HSE06 gives Sr2ZnCoO4 in P3121 a theoretical energy gap of 2.89 eV.
r2SCAN predicts that La3Sn in Pnma (no spin) has a mass per unit volume of 6.25 g/cm³, a cohesive energy of 4.26 eV atom⁻¹ and an electronic DOS g(EF) of 1.172 per eV per atom.
r2SCAN+rVV10 gives Th2Co3P2N2 in I4mm an enthalpy of formation of -1.11 eV atom⁻¹.
r2SCAN gives Ti4Mn2C in Fd-3m an incompressibility of 125 GPa.
r2SCAN predicts that BaFe₂S₄ in Cccm has an enthalpy of formation of -1.18 eV atom⁻¹.
r2SCAN predicts that Nb2V6BeB4 in I4/mcm has a net magnetization of 0.00 μ_B/atom.
HSE06+D3 predicts that GeSb₂Se₅ in P2₁/c has an enthalpy of formation of -0.26 eV atom⁻¹.
r2SCAN+U predicts that CoB2O4 in P1 has a mass per unit volume of 3.74 g/cm³ and a decomposition energy (negative if stable) of 40 meV per atom.
PBEsol+DMFT at 600 K with a fixed double counting, paramagnetic predicts that LiMgCr6GaC3 in Ama2 (double counting: fixed, bands: pbesol, kelvin: 600) has a paramagnetic DMFT band gap of 0.0 eV, a correlation-induced mass enhancement calculated with DMFT of 1.67, a DMFT electronic specific heat coefficient per formula unit of 65.7 mJ/(mol K²), a maximum single-axis long-lived local moment of the paramagnetic phase from DMFT of 0.83 Bohr magnetons and a largest equal-time local moment along one axis in DMFT of 2.21 Bohr magnetons.
r2SCAN+rVV10 gives HfNb₂O₇ in Cm a mass per unit volume of 5.64 g/cm³, a decomposition energy (negative if stable) of 60 meV per atom and a cohesive energy of 7.17 eV atom⁻¹.
r2SCAN predicts that ZrMn2FeRh4Ga2 in C2/m has a net magnetization of 0.00 μ_B/atom.
r2SCAN gives the HfNbMn₄ (112̄2) surface in P6₃mc a surface energy γ of 2.17 J/m2.
r2SCAN gives TiMoPt₂ in P4/nmm a theoretical energy gap of 0.00 eV.
r2SCAN+U gives FeInO3 in R3m an incompressibility of 187 GPa.
r2SCAN predicts that CaAgSe₂ in P1 has a theoretical Eg (direct) of 0.06 eV.
r2SCAN gives BaW2O7 in P21/c a volume of 14.7 Å3/atom.
HSE06 gives Zn₂GaSbN₄ in I4̄ a theoretical Eg (direct) of 1.81 eV.
r2SCAN gives LaGaAl in P6/mmm a mass per unit volume of 5.27 g/cm³, a decomposition energy (negative if stable) of 34 meV per atom, a cohesive energy of 4.12 eV atom⁻¹ and an electronic DOS g(EF) of 0.49 per eV per atom.
r2SCAN+U predicts that rutile manganese(II) fluoride has an enthalpy of formation of -2.95 eV atom⁻¹. In the lab, MnF2 (P42/mnm) shows a formation enthalpy of -189 kcal/mol (single crystal, 298 K).
r2SCAN predicts that the calcium stannate (140) surface in Pnma has a surface energy γ of 1.51 J/m2.
r2SCAN predicts that Y₂RuO₅ in Pnma has a mass per unit volume of 5.76 g/cm³, a decomposition energy (negative if stable) of 115 meV per atom and a cohesive energy of 6.39 eV atom⁻¹.
r2SCAN gives Sc₁₁Ag₁₅Ge₂₁ in Pmm2 (ISPIN = 1) a mass per unit volume of 6.65 g/cm³, a cohesive energy of 3.95 eV atom⁻¹ and an electronic DOS g(EF) of 0.239 per eV per atom.
HSE06, on r2SCAN+rVV10's cells gives K₃MnCrO₈ in R3m a HSE06 band gap change under 1% in-plane tensile strain of 30 meV.
r2SCAN predicts that Fe6Ta4O19 in P-31m has a shear modulus μ of 30 GPa and a Young's modulus (Y) of 83 GPa.